## TiMoAl2Si2 (space group F222), compare: mixture
PBEsol results
V_0 (PBEsol): 14.48 A^3/atom
E_f (PBEsol): -0.446 eV per atom

## TlPbSbO6 (space group P312)
r2SCAN results
density: 8.66 g cm⁻³
formation energy with respect to competing phases: 56 meV atom⁻¹
atomisation energy per atom: 3.82 eV per atom
total density of states (TDOS) at E_F: 0.01 per eV per atom

## Rb2SrTaO3F3 (space group R3m)
HSE06 results
computed minimum vertical gap between the valence and conduction bands: 6.33 eV

## silver niobium sulfide Ag3NbS4 (space group P-43n)
HSE06 results
computed band-gap energy: 1.12 eV

## layered perovskite Sr2Nb2O7 (space group Cmc2_1)
r2SCAN results
computed minimum vertical gap between the valence and conduction bands: 3.39 eV
experiment: band gap 3.9 eV (layered perovskite)

## intermetallic YThCu6Be4(11-20) surface (space group P6/mmm)
r2SCAN results
surface formation energy: 1.79 J/m^2

## palladium rhodium sulfide Pd7RhS8 (space group Pm)
r2SCAN results
density: 6.62 g cm⁻³
formation energy with respect to competing phases: 37 meV atom⁻¹
atomisation energy per atom: 4.05 eV per atom

## intermetallic RhIn (space group P4/mmm)
r2SCAN+rVV10 results
formation energy per atom: -0.54 eV per atom

## ThAgAsO (space group P4/mmm)
r2SCAN results
density: 9.61 g cm⁻³
formation energy with respect to competing phases: 74 meV atom⁻¹
atomisation energy per atom: 5.59 eV per atom
total density of states (TDOS) at E_F: 0.17 per eV per atom

## wülfingite (Zn(OH)2)
r2SCAN results
incompressibility: 46 GPa

## thallium indium tungsten oxide Tl3In3WO12 (space group R3), (0001) facet
r2SCAN results
surface formation energy: 0.63 J/m^2

## bismuth oxide Bi2O3 (space group P2_1/m)
r2SCAN+D4 results
total magnetic moment per atom: 0.00 Bohr magnetons per atom